Simulation summary

Compound; Case; Method; Remark; Result
bare Si(111), with adatoms and rest atoms (2×2); N atom (bonded to 2 H and C) of intact adsorbed aniline, coverage 0.65 per nm²; PBEsol ΔSCF on r²SCAN+rVV10 geometries; "not checked against measurements; the real surface's full reconstruction is left out"; ΔBE(N 1s) vs. N bonded to 2 H and C in C6H5NH2(g) -1.11 eV
low-cristobalite SiO2(101) with 4.9 single silanol groups per square nanometre; "reaction O-Zr(NEtMe)3* + OH → O-Zr(NEtMe)2(OH)* + NEtMe (ligand's substitution by a radical; following O-H* + Zr(NEtMe)4 → O-Zr(NEtMe)3* + HNEtMe; the grafted Zr is bonded to one O and one OH of the surface), 1.63 nm² slab cell"; r²SCAN+rVV10; -; Zr-O bond length of the newly formed bond in the product 2.03 Å